First-principles data

[PBEsol on r2SCAN+rVV10 geometries] a shorted capacitor of polar (Pca21) Hf0.5Zr0.5O2 (001) between Ti-ended TiN(111) electrodes, 8 cation planes thick, ordered alloy, rock-salt TiN strained to fit the film, abrupt single-domain model, polarization counted from cubic fluorite, with 1/2 O removed and 1/2 N added for each outermost cation at its top interface, polarized toward the top interface (remark: not checked against measurements; the film became distorted at an interface; the reference film became distorted at an interface; includes any change in the interface's reconstruction): energy change from the stoichiometric interface (relative to O2 and N2 at 0 K, uncorrected) = 1.73 eV per O replaced
[spin-polarized r2SCAN+rVV10 on geometries relaxed without spin] short-circuited RuO2(100)/Hf0.5Zr0.5O2(001)/RuO2(100) capacitor with a polar Pca2_1 film and O-terminated electrodes, 8 cation planes thick, ordered alloy, rutile RuO2 strained to fit the film, abrupt single-domain model, polarization counted from cubic fluorite, with 1/2 O removed and 1/2 F added for each outermost cation at its top interface, polarized toward the top interface (remark: not checked against measurements; an electrode reconstructed; an energy is sensitive to spin; the reference film became distorted at an interface; includes any change in the interface's reconstruction): energy change from the stoichiometric interface (relative to O2 and F2 at 0 K, uncorrected) = -1.26 eV per O replaced